First-principles data

Crystal & Case & Theory & Remark & ¹H isotropic hyperfine coupling constant [MHz] & ¹H A-tensor principal value (smallest by absolute value) [MHz] & Principal value of A(¹H) with the second-largest magnitude [MHz] & Largest-magnitude eigenvalue of the ¹H hyperfine matrix [MHz] \\
\hline
a-InGaZnO₄ cooled at a rate of 270 × 10¹² K/s & H atom (neighbours In at 1.92 Å (which has 3 O), In at 1.93 Å (4 O); nearest O at 2.59 and 2.63 Å) at an O vacancy holding one H (charge 0; as H on metal; the missing O was bonded to 2 In and 1 Zn; nearest metals In at 1.8 Å, In at 2.0 Å, In at 2.6 Å, Ga at 3.2 Å and Ga at 3.3 Å) & DFT (r2SCAN) & not checked against measurements; a learned potential made the glass; this form is never the stable one in HSE06 & 65.3 & 62.5 & 63.0 & 70.4 \\